First-principles data

compound  case  method  remark  ligand uptake energy (negative = exothermic) [eV]
clean MgO(100) surface  reaction MgCl2* + DME(g) → MgCl2(DME)* (DME = 1,2-dimethoxyethane) at a top Mg atom (originally bonded to 5 O), simulation cell with a 1.41 nm² cross-section parallel to the surface  ωB97M-V//r²SCAN+rVV10  not checked against measurements; a state may be metastable  -1.38
(111) CdF<sub>2</sub>  reaction Cd(OCH3)* + F* + Si(CH3)3(OCH3)(g) → Cd(OCH3)2* + SiF(CH3)3(g) at a top Cd atom (originally bonded to 7 F), simulation cell with a 1.50 nm² cross-section parallel to the surface  r²SCAN+rVV10  not checked against measurements; a state may be metastable  -0.21